Crystal  Symmetry  Case  Functional  Result
Sr2MnO3  Immm  +1% uniaxial strain along [010], other dimensions held  GGA-PBEsol  lowest optical phonon at the zone centre (negative if imaginary) 124.7 cm⁻¹
BaAuO2  C2/m, no. 12  -  GGA-PBEsol  formation energy -1.55 eV/atom